First-principles data

With LDA on r2SCAN+rVV10 geometries, we obtain for a vacancy of O at the 180° domain wall on (100) in tetragonal PbTiO3 (with a and b clamped to SrTiO3, charge +2, defect at (0.5, 0.5, 0) of the non-polar parent's cell, one defect per 145 Å² of wall, wall moving held flat) (remark: not checked against measurements; may not be converged with the cell's length) an intrinsic domain-wall motion barrier (no defect) for the same wall area of 0.849 eV. With LDA on r2SCAN+rVV10 geometries, we obtain for Ca substituting for Ga at the 180° domain wall on (21-30) in wurtzite GaN (IDB* model, kink interval 2½ cells, step mechanism: kink motion, charge: -1, wall area per defect: 87 Å²) (remark: not checked against measurements) an intrinsic domain-wall motion barrier (no defect) for the same wall area of 1.146 eV. With HSE06 on r2SCAN+rVV10 geometries, we obtain for Gd impurity replacing Hf at the 180° DW on (100) in the polar o-phase (Pca2_1) of HfO<sub>2</sub> (tetragonal mode in phase across the wall, in-register polar layers, -1 charge state, defect position (0.5, 0, 0.5) in nonpolar parent cell units, one defect every 51 Å² of wall, non-crossing wall motion (O within its cation tetrahedron)) (remark: not checked against measurements; depends on the cell's width) an intrinsic domain-wall motion barrier (no defect) for the same wall area of 0.337 eV. With LDA on r2SCAN+rVV10 geometries, we obtain for Al in place of Zr at the 180° domain wall on (100) in polar orthorhombic (Pca21) ZrO2 (with the tetragonal pattern reversed and the polar layers in register, charge -1, defect at (0, 0, 0) of the non-polar parent's cell, one defect per 51 Å² of wall, wall moving with oxygen crossing the cation plane) (remark: not checked against measurements) an intrinsic domain-wall motion barrier (no defect) for the same wall area of 0.103 eV. With LDA on r2SCAN+rVV10 geometries, we obtain for La in place of Hf at the 180° domain wall on (010) in polar orthorhombic (Pca21) HfO2 (with the tetragonal pattern kept and the polar layers in register, charge -1, defect at (0, 0, 0) of the non-polar parent's cell, one defect per 106 Å² of wall, wall moving with oxygen staying in its cation tetrahedron) (remark: not checked against measurements) an intrinsic domain-wall motion barrier (no defect) for the same wall area of 0.377 eV. Calculations on C impurity replacing O at the 180° DW on (010) in the polar o-phase (Pca2_1) of Hf<sub>0.5</sub>Zr<sub>0.5</sub>O<sub>2</sub> (X<sub>2</sub>^- mode changes sign across the DW, polar layers unshifted (locally Pbca), [001] layered cation ordering, q = -2, O_3c site at (0.25, 0.75, 0.25) in the nonpolar reference cell, 1 defect/53 Å² of DW, DW motion by O shifts across the cation plane) with r2SCAN on r2SCAN+rVV10 geometries (remark: not checked against measurements) yield an intrinsic domain-wall motion barrier (no defect) for the same wall area of 0.774 eV. Calculations on an Si_Hf + V_O complex at the (010)-plane 180° domain wall in Pca2₁ orthorhombic Hf<sub>0.5</sub>Zr<sub>0.5</sub>O<sub>2</sub> (with tetragonal displacements inverted across the wall and no slip of the polar layers, giving local Pbca order, alternating cation planes normal to c, defect associate of charge 0 occupying (0, 0, 0) and (0.25, -0.25, -0.25) in reduced coordinates of the nonpolar parent, 3-fold oxygen site, 53 Å² of wall per associate, wall motion taking oxygen across the cation plane) with HSE06 on r2SCAN+rVV10 geometries (remark: not checked against measurements) yield an intrinsic domain-wall motion barrier (no defect) for the same wall area of 0.849 eV. With r2SCAN+rVV10, we obtain for B in place of Al paired with O in place of N at the 180° domain wall on (10-10) in wurtzite AlN (the zigzag inversion boundary IDB*, charge +1, defect at (0.333, 0.667, 0) and (0.333, 0.667, -0.5) of the non-polar parent's cell, one defect per 93 Å² of wall, wall moving held flat) (remark: not checked against measurements) an intrinsic domain-wall motion barrier (no defect) for the same wall area of 3.109 eV.